{"compound": "aluminium arsenide (AlAs)", "system": "Na at an interstitial site (Na_{i})", "method": "r2SCAN with HSE06 band edges + a hydrogenic model with r2SCAN's band mass", "remark": "a lower state may be missing", "(0/+) donor level above the valence band [eV]": 2.05, "(0/+) donor level below the conduction band [eV]": 0.04}
{"compound": "dissociation of adsorbed CH3NH into adsorbed CH3 and NH on the Si-terminated (112) surface of tetragonal MoSi2", "method": "rev-vdW-DF2", "remark": "not checked against measurements", "energy of reaction with all species adsorbed separately [eV]": -0.83}
{"compound": "otherwise H-covered (000-1) surface of 4H-SiC", "system": "reaction H(g) + CH3* → CH2* + H2(g) (abstraction by a radical) at a surface C atom, neighbouring C capped by H, 0.98 nm² simulation cell", "method": "r2SCAN+rVV10", "TS distance between the two H atoms that become bonded [Å]": 0.98, "R(C-H) in the transition-state geometry, bond broken [Å]": 1.31, "lower bound on the imaginary frequency of the transition state [cm⁻¹]": 1104}
{"compound": "slab model of the monoclinic HfO2 (100) surface (P21/c, free-standing, 6 cation layers)", "system": "2×1 lateral cell, bare surfaces", "method": "r2SCAN+rVV10", "remark": "not checked against measurements; the k-mesh can miss a band edge", "electron affinity measured from the bulk EC to the mean of the two surface vacuum levels [eV]": 3.38}
{"compound": "a-InZnO (In:Zn = 1:3)", "system": "Zn atom (neighbours O at 1.92, 1.93 and 2.03 Å; nearest metal Zn at 2.59 Å; 1.8 Å from the defect) with the most spin in its sphere at an O vacancy (charge +1; the missing O was bonded to 2 In and 2 Zn; nearest metals Zn at 1.8 Å, Zn at 2.3 Å, In at 2.4 Å, In at 2.6 Å and Zn at 2.8 Å)", "method": "r²SCAN", "remark": "a learned potential made the glass; it may ionize in a larger cell; this form is never the stable one in HSE06", "integrated s spin density within the atom's PAW sphere [electrons]": 0.069, "p-projected spin density integrated over the atomic PAW sphere [electrons]": 0.055, "local d spin magnetization in the PAW sphere [electrons]": -0.005}
{"compound": "Zr⁺ + F dissociation channel of isolated ZrF⁺", "method": "ωB97M-V//ωB97X-D3(BJ)", "remark": "not checked against measurements; an atom's spin-orbit lowering may be too small", "dissociation energy at 0 K [eV]": 6.15}
{"compound": "Fd-3m Ge with [Sb_Ge] = 1.4×10²¹ cm⁻³ (3.12% of lattice sites)", "system": "periodic array of neutral dopants, at the undoped r2SCAN lattice, conduction band edge taken at L", "method": "r²SCAN", "remark": "the same calculation in HSE06 missed its lab check", "spin-orbit-induced relative change in m*_opt of the undoped host at equivalent rigid-band electron doping [%]": 0.0}
{"compound": "aqueous cleavage of the In-O bond of In(OH)2(H2O)-OZn(OH)(H2O)2 (a cluster model of an oxide of In, Ga, Zn or Sn, such as IGZO or ITO) by OH⁻", "system": "3 extra explicit H2O, [etchant] = 1 M, hydrolysis pathway", "method": "PBE0-D3(BJ)/SMD//B3LYP-D4", "remark": "this method missed its lab check; the metal has fewer neighbors than in many solids, so may react far more easily than its film; the metal may hold too few waters; ωB97M-V's barriers on metals are below measured ones; forms with a further bridge, which can be much lower, were left out", "Gibbs energy of activation at 25 °C taken as the largest increase from the reactants or any preceding minimum [kJ/mol]": 34.2, "log10 of the Eyring rate constant per bond (s⁻¹) at 25 °C and 1 M etchant": 6.8}
{"compound": "H interstitial in 1:1:2 (In:Ga:Zn) amorphous In-Ga-Zn oxide", "system": "defect charge -1, hydroxyl bridging Ga and In via its O, with bonds of 1.88 and 2.15 Å respectively, H to next O 2.61 Å", "method": "r²SCAN", "remark": "a learned potential made the glass; this method's wavenumbers just missed their lab check", "harmonic wavenumber of the O–H stretching mode [cm⁻¹]": 3740, "length of the O–H bond [Å]": 0.966, "QB(H) [e]": 0.59}
{"compound": "clean C54 TiSi2(001) surface", "system": "surface Ti atom (bonded to 8 Si, and to C of the adsorbate; level with the adsorbate-free surface's top heavy atom) beside intact adsorbed pyridine, adsorbed at a surface density of 0.64 × 10¹⁴ per cm²", "method": "RPBE ΔSCF on r2SCAN+rVV10 geometries", "remark": "its lab check passed, but had no case like this; the thin slab distorts; the surface is metastable, as it has a lower form", "Ti 2p3/2 binding energy shift relative to the substrate peak [eV]": 0.46}
{"compound": "fluorinated β-Ga2O3(010), with 11.6 F per nm²", "system": "reaction Ga(acac)3* → Ga vacancy + Ga(acac)3(g) at a top Ga atom (originally bonded to 3 F and 2 O), 1.37 nm² cell", "method": "HSE06-D3(BJ)//r2SCAN+rVV10", "remark": "not checked against measurements; a state may be metastable; crowded by its periodic images; the surface is metastable, as it has a lower form", "E_des(etch product) [eV]": 4.01}
{"compound": "an extra Cu atom in amorphous As2Se3", "system": "charge 0, mean over cells", "method": "PBEsol on r2SCAN geometries", "remark": "not checked against measurements; a learned potential made the glass; charge or spin leaves the guest in some cells; the guest binds to a flaw of the glass in some cells", "migration barrier over 10 Å from the lowest-energy site [eV]": 0.73}
{"compound": "Si40C44H60 model of a-SiC:H at 42 at% H", "system": "reaction Si-CH3 + H2 → Si-H + CH4 of one molecule with one Si-CH3 bond, at one 1.89 Å bond picked for a low transition state, with the attacked Si bonded to 3 C and 1 Si, and the leaving C to 3 H and 1 Si at angles of 107°, 107° and 119° to the bond, with the molecule beside it, before it reacts", "method": "r2SCAN+rVV10", "remark": "the glass is a bond-switching model", "distance between the attacked Si and the leaving C [Å]": 1.89, "Si–H attack distance (target atom to the attacking atom of the molecule) [Å]": 2.34, "interatomic distance between the reacting molecule's attacking H and the migrating H [Å]": 0.75, "leaving C–transferred H separation [Å]": 2.82}
{"compound": "a-GaZnO (Ga:Zn = 1:2)", "system": "O atom (of a hydroxyl; neighbours Ga at 1.88 Å (which has 4 O), Zn at 1.99 Å (4 O); H at 0.989 Å; 0.99 Å from the defect) at interstitial H (charge +1; as a hydroxyl; nearest metals Ga at 2.4 Å, Zn at 2.4 Å, Zn at 2.4 Å, Zn at 2.7 Å and Zn at 2.9 Å)", "method": "LAK ΔSCF on r2SCAN geometries", "remark": "a learned potential made the glass; includes a lasting rearrangement of the glass; without the cell's charged background, about 0.2 eV higher per unit of positive charge", "O 1s chemical shift in binding energy, referenced to the average of all O sites in the defect-free film [eV]": 1.24}
{"compound": "clean Ge(001)-2×1, strained by −3.0% in its plane", "system": "reaction Ge2H6(g) → GeH3* + GeH3* (dissociative adsorption; the two halves go to facing atoms of two dimer rows) at whichever two nearby dimer atoms give the lowest path (bare Ge and bare Ge), 2.41 nm² cell", "method": "transition-state theory on HSE06-D3(BJ)//r2SCAN+rVV10", "remark": "r2SCAN+rVV10 missed its lab check on barriers", "log10 of the reaction rate per free site in s⁻¹ from the gas at 1 Torr and 300 °C": 2.4, "log10 of the reaction rate per free site in s⁻¹ from the gas at 1 Torr and 400 °C": 2.3, "log10 of the reaction rate per free site in s⁻¹ from the gas at 1 Torr and 500 °C": 2.2, "log10 of the rate constant in s⁻¹ from the adsorbed state at 300 °C": 6.8, "log10 of the rate constant in s⁻¹ from the adsorbed state at 400 °C": 7.6, "log10 of the rate constant in s⁻¹ from the adsorbed state at 500 °C": 8.2}
{"compound": "vacancy of B beside an adatom of H in free-standing monolayer h-BN", "method": "dielectric-dependent range-separated hybrid r2SCAN", "remark": "such values missed their lab check", "(−/0) acceptor level above the valence band [eV]": 3.81, "(0/-1) transition level referenced to vacuum [eV]": -4.03}